First-principles data

| Compound | Case | Theory | Remark | Surface stress f along the 6.40 Å cell axis (f > 0 for tension) [N/m] | Surface stress f⊥ (perpendicular to the 6.40 Å cell edge, positive for tension) [N/m] | Unsigned shear surface stress along the cell's 6.40 Å side [N/m] |
|---|---|---|---|---|---|---|
| free-standing rutile (P42/mnm) SnO2(100) slab with 6 cation layers | 2×1 cell, with 1 × (O replaced by 2 F) on each face per 30 Å² cell | r²SCAN+rVV10 | not checked against measurements | 1.67 | -0.10 | 0.00 |